{"formula": "OH-terminated AlN(0001) with H2O replacing OH on one in four of the top Al atoms", "case": "Cl atom (no bond to the surface; accepting 3 H bonds from O) of reacted HCl (split into Cl (with no bond to the surface) and H (on O)), coverage 1.00 per nm²", "xc": "r2SCAN+rVV10", "remark": "the slab has an unscreened polarization field; the surface is metastable, as it has a lower form; other products may be lower", "shortest H-bond length H···A (accepted from O) [angstrom]": 1.83, "perpendicular height above the outermost heavy atom of the adsorbate-free substrate [angstrom]": 2.1}